Calculated properties

α-cristobalite SiO2(101) with 4.9 single silanols per nm², reaction O-InEt2* + H2O → O-InEt(OH)* + C2H6 (co-reactant's ligand exchange; following O-H* + InEt3 → O-InEt2* + C2H6; the grafted In is bonded to one O and one OH of the surface), 1.63 nm² cell
functional: rev-vdW-DF2//r2SCAN+rVV10
remark: r2SCAN+rVV10 missed its lab check on barriers
energy barrier relative to the adsorbed reactants: 1.03 eV
TS energy relative to isolated reactants: 0.36 eV
reverse activation barrier E_a,r with respect to the adsorbed products: 0.99 eV